First-principles data

Formula & System & Method & Remark & log10 of the ratio of the uptake rate on W(110) to that on SiO$_2$ at 150 °C & log10 of the ratio of the uptake rate on W(110) to that on SiO$_2$ at 250 °C & log10 of the ratio of the uptake rate on W(110) to that on SiO$_2$ at 350 °C \\
\hline
bare W(110) versus amorphous SiO2 with 4.1 OH per nm² & initial uptake of HfCl4 after the inhibitor butanoic acid (100 Pa; a layer with a one-molecule gap in each cell wherever it stays), precursor at 10 Pa & transition-state theory on optB88-vdW//r²SCAN+rVV10 (no better than guessing on published processes) & r2SCAN+rVV10 missed its lab check on sticking probabilities; first steps on ideal surfaces, not a film's selectivity; one patch of a glass that a learned potential made; the slab has a lower form; this approach missed its lab check on selectivity; uptake on SiO2 is rough; uptake on W(110) is rough & 0.0 & 0.0 & -0.5 \\